Computed values

| Crystal | Symmetry | Method | Distance to the next valence band [eV] |
|---|---|---|---|
| K3MoO(SH)S3 | Pmn21 | r2SCAN+rVV10 | 0.00 |
| SrPb3S4 | Cmmm | r2SCAN+rVV10 | 1.49 |
| Tl4CdI6 | P4/mnc | r2SCAN+rVV10 | 0.31 |
| YBi2ScO6 | R3 | DFT (r2SCAN) | 0.01 |
| CaCO3-IIIb | P-1 | DFT (r2SCAN) | 0.15 |
| β-Be3N2 | - | DFT (r2SCAN) | 0.00 |
| PbO | P212121 | DFT (r2SCAN) | 0.06 |
| SiOF2 | Pbcm | r2SCAN+rVV10 | 0.00 |
| C16H10N2O3 | P-1 | r2SCAN+rVV10 | 0.17 |
| BaLaCuTe3 | Cmcm | r2SCAN+rVV10 | 0.00 |
| Ga2TiO5 | C2/c | DFT (r2SCAN) | 0.00 |
| C9H9N3O5 | P-1 | r2SCAN+rVV10 | 0.01 |
| CdIn6Br8 | R-3 | r2SCAN+rVV10 | 0.05 |
| Rb6SrBr8 | R-3 | r2SCAN+rVV10 | 0.00 |
| Tl8HfMo6O24 | C2/m | DFT (r2SCAN) | 0.02 |
| KPbInBr6 | P-31c | r2SCAN+rVV10 | 0.00 |